First-principles data

AgScSe<sub>2</sub> (No. 164), (10-10) face, 6.7 Å film
functional: DFT (PBEsol)
surface formation energy: 0.57 J m⁻²

TlCl<sub>2</sub>Br (No. 8)
functional: PET-OMat-S+D3(BJ) (machine-learned potential)
bulk modulus B: 12 GPa

MgSrBa<sub>2</sub> (No. 123)
functional: HSE06 hybrid DFT
DOS within ~0.2 eV of E<sub>F</sub>: 0.987 states/eV per atom
average Fermi velocity: 3.250 10⁵ m/s

CdHg2Zn3Te6 (Cm), neutral Cd-on-Hg antisite (site 2 of 2), 36-atom cell
functional: HSE06 hybrid DFT
theoretical max. energy gap near E<sub>F</sub>: 1.221 eV
theoretical energy gap between occupied and unoccupied states: 1.221 eV

NaAlAsO4F (C2/c), neutral F vacancy, 32-atom cell
functional: r2SCAN meta-GGA
cell spin magnetic moment: 1 Bohr magnetons
maximum local spin moment: 0.061 Bohr magnetons

MgCd2ZnSe4 (P3m1), Bi substituting for Se (next to 3 Mg and 1 Zn), 1 in 16
functional: DFT-LDA
remark: doubtful: the moment doesn't fit the electron count, so bands are partly filled on this k-mesh
cell spin magnetic moment: 0.775 Bohr magnetons
maximum local spin moment: 0.183 Bohr magnetons

Cu<sub>2</sub>SrGeS<sub>4</sub> (No. 154), neutral H in an interstitial position, 24-atom cell
functional: HSE06 hybrid DFT
theoretical max. energy gap near E<sub>F</sub>: 1.862 eV
theoretical energy gap between occupied and unoccupied states: 0.372 eV
cell spin magnetic moment: 1 Bohr magnetons
maximum local spin moment: 0.221 Bohr magnetons
experimental value: undoped Cu2SrGeS4 (trigonal): band gap = 2.8 eV

GeGa<sub>2</sub>Te<sub>4</sub> (No. 82)
functional: PET-MAD-S 1.6 (machine-learned potential)
enthalpy of formation: -0.23 eV/atom

In<sub>3</sub>AlZn<sub>2</sub>Si<sub>2</sub>N<sub>8</sub> (No. 5)
functional: SG4
average volume per atom: 12.0 A^3/atom

SnCoHf (No. 190), neutral Sn on the Co site (10-fold site), 36-atom cell
functional: r2SCAN meta-GGA
DOS within ~0.4 eV of E<sub>F</sub>: 0.373 states/eV per atom

Sr2Cu (I4/mmm), (100) surface, 9.5 Å film
functional: DFT-LDA
DOS within ~0.2 eV of E<sub>F</sub>: 0.939 states/eV per atom

Mo<sub>5</sub>Ti<sub>3</sub>Ta (No. 8)
functional: PET-OMat-S (machine-learned potential)
average volume per atom: 16.2 A^3/atom

V3W (Immm)
functional: TM
DOS within ~0.4 eV of E<sub>F</sub>: 1.310 states/eV per atom

La<sub>3</sub>NTeSe (No. 11), (010) face, 6.3 Å film
functional: r²SCAN+SOC
theoretical energy gap: 0.00 eV

galena (PbS) (No. 225), As on the Pb site, 1 in 16
functional: DFT-LDA
remark: doubtful: it includes the strain energy of another functional's geometry
substitution energy E<sub>sub</sub>: 1.78 eV

Mg2RhSn (P63/mmc), Ni substituting for Rh, 1 in 8
functional: BEEF-vdW
remark: doubtful: it includes the strain energy of another functional's geometry
substitution energy E<sub>sub</sub>: 0.68 eV